* tetragonal TiMoZn₂ in P4/mmm: r²SCAN interband ε2 (0.5 eV) 48, interband ε2 (0.75 eV) 34, interband ε2 (1 eV) 33, interband ε2 (1.25 eV) 28, interband ε2 (1.5 eV) 28, interband ε2 (2 eV) 26
* tetragonal LaMg₄In₁₅ in P4/mmm: r²SCAN interband ε2 (3 eV) 6.3, interband ε2 (5 eV) 1.8
* tetragonal YAuIn₂ in P4/mmm: r²SCAN interband ε2 (0.5 eV) 31, interband ε2 (0.75 eV) 36, interband ε2 (1 eV) 30, interband ε2 (1.25 eV) 29, interband ε2 (1.5 eV) 33, interband ε2 (2 eV) 24
* trigonal BaCaAu₂In₂ in P3̄m1: r²SCAN interband ε2 (0.5 eV) 31, interband ε2 (0.75 eV) 20, interband ε2 (1 eV) 15, interband ε2 (1.25 eV) 20, interband ε2 (1.5 eV) 26, interband ε2 (2 eV) 17
* orthorhombic GdCoC₂ in Amm2: r²SCAN interband ε2 (0.5 eV) 9.1, interband ε2 (0.75 eV) 15, interband ε2 (1 eV) 16, interband ε2 (1.25 eV) 17, interband ε2 (1.5 eV) 17, interband ε2 (2 eV) 12
* orthorhombic CaMg₅Ag₆ in Immm: r²SCAN interband ε2 (0.5 eV) 110, interband ε2 (0.75 eV) 56, interband ε2 (1 eV) 33, interband ε2 (1.25 eV) 28, interband ε2 (1.5 eV) 22, interband ε2 (2 eV) 8.7
* monoclinic Cu₂Au₃ in C2/m: r²SCAN interband ε2 (3 eV) 7.0, interband ε2 (5 eV) 4.9
* ZrTaB2 in Amm2: r²SCAN interband ε2 (3 eV) 14, interband ε2 (5 eV) 13
* monoclinic La₂Rh₂Ga₃ in C2/m: r²SCAN interband ε2 (3 eV) 14, interband ε2 (5 eV) 7.9
* Hf2CrZn in P4/mmm: r²SCAN interband ε2 (3 eV) 17, interband ε2 (5 eV) 9.6
* FeNi4Pt in Cmmm: r²SCAN interband ε2 (0.5 eV) 70, interband ε2 (0.75 eV) 46, interband ε2 (1 eV) 41, interband ε2 (1.25 eV) 39, interband ε2 (1.5 eV) 35, interband ε2 (2 eV) 28
* tetragonal Ca₂LaInO in P4/mmm: r²SCAN interband ε2 (3 eV) 8.7, interband ε2 (5 eV) 6.4